Simulation summary

PBEsol gives Cs₃KHf₄Te₈ in R3m a D(E) averaged from about 0.4 eV below to about 0.4 eV above E_F of 0.452 states/eV per atom and an E_mix (ref. KHfTe₂ and CsHfTe₂, both R3m) of 6.267 meV/atom. r2SCAN predicts that the (101) surface of Nb4CrSi3 in I4/mcm (8.8 Å film) has a surface formation energy of 2.43 J m⁻².